| Formula | Symmetry | System | Theory | Remark | Result |
|---|---|---|---|---|---|
| Fe₂Rh | Fd3̄m | - | DFT-r2SCAN | doubtful | lowest q = 0 optical phonon frequency ν_opt (minus sign if imaginary) 73.39 cm⁻¹ |
| GaMoO4F | P4/nmm | at 12 GPa | DFT-r2SCAN | - | lowest q = 0 optical phonon frequency ν_opt (minus sign if imaginary) -158.8 cm⁻¹ |
| BaHfN₂ | P4/nmm | - | DFT-r2SCAN | - | lowest q = 0 optical phonon frequency ν_opt (minus sign if imaginary) 70.98 cm⁻¹; orientation-averaged phonon thermal conductivity at room temperature 7.151 W/m-K; in-plane (⊥ c) lattice thermal conductivity at room temperature 8.414 W/m-K; lattice thermal conductivity κ_L along c at room temperature 4.626 W/m-K; average κ_L at room temperature (isotopically pure) 7.183 W/m-K |
| TaNbN | P4/nmm | - | DFT-HSE06 | - | lowest q = 0 optical phonon frequency ν_opt (minus sign if imaginary) 100.9 cm⁻¹ |
| Ba₂Ag₂S₂Se | C2/m | +3% biaxial (001) strain at constant perpendicular cell length | SevenNet-l3i5 (machine-learned potential) | - | lowest q = 0 optical phonon frequency ν_opt (minus sign if imaginary) 41.24 cm⁻¹ |
| NbW3Ru2C3 | P3m1 | - | DFT-PBEsol | - | lowest q = 0 optical phonon frequency ν_opt (minus sign if imaginary) 42.82 cm⁻¹ |
| Sc3As2S | P-3m1 | +2.4% biaxial strain in the (0001) plane | DFT-r2SCAN | - | lowest q = 0 optical phonon frequency ν_opt (minus sign if imaginary) 112.5 cm⁻¹ |
| NbV₂Mo | F4̄3m | - | PET-OMAD-S (machine-learned potential) | - | lowest q = 0 optical phonon frequency ν_opt (minus sign if imaginary) 179.0 cm⁻¹ |
| sulfuryl dichloride (SO₂Cl₂) | Fdd2 | - | HSE06+D3 | doubtful: it relaxed to a cell whose proportions differ from the given one's by over 8% | lowest q = 0 optical phonon frequency ν_opt (minus sign if imaginary) 13.42 cm⁻¹ |
| LiLuNiSn | F4̄3m | ε_biax = -1% in the (001) plane | DFT-HSE06 | - | lowest q = 0 optical phonon frequency ν_opt (minus sign if imaginary) 144.1 cm⁻¹ |
| Cd₃Zn₄S₆Se | R3m | - | PET-MAD-S 1.6 (machine-learned potential) | - | lowest q = 0 optical phonon frequency ν_opt (minus sign if imaginary) 25.51 cm⁻¹ |
| Ti₂AgAl₃ | P3m1 | - | DFT-r2SCAN | - | lowest q = 0 optical phonon frequency ν_opt (minus sign if imaginary) 56.75 cm⁻¹ |
| wurtzite indium monoantimonide | P6₃mc | shear strain of +3.6% between the [11̄00] and [0001] directions | DFT-PBEsol | - | lowest q = 0 optical phonon frequency ν_opt (minus sign if imaginary) 28.00 cm⁻¹ |
| Hf₈Rh₂AgAu | I4/mmm | -3% biaxial (110) strain at constant perpendicular cell length | DFT-r2SCAN | - | lowest q = 0 optical phonon frequency ν_opt (minus sign if imaginary) 62.75 cm⁻¹ |
| AlBr₂I | P1̄ | - | rVV10 | - | lowest q = 0 optical phonon frequency ν_opt (minus sign if imaginary) 22.01 cm⁻¹ |
| ordered SrCaMgAs₀.₅P₁.₅ | Cm | shear strain of +2.25% between the [001] and [010] directions | MACE-MPA-0 (machine-learned potential) | - | lowest q = 0 optical phonon frequency ν_opt (minus sign if imaginary) 70.19 cm⁻¹ |